Computed values

Bi2AlSe4Br (space group #12) by r2SCAN shifted to the HSE06 gap with spin–orbit coupling -> refractive index at 589 nm at 6° to the c axis 3.75, refractive index (589 nm, nearly ⊥ bc plane) 4.19, nb(589 nm) 4.37
RbNiVO4 (space group #148) by r2SCAN+U shifted to the HSE06 gap -> index of refraction at 589 nm for light polarized perpendicular to the c-axis 1.95, RI at 589 nm (along c) 1.96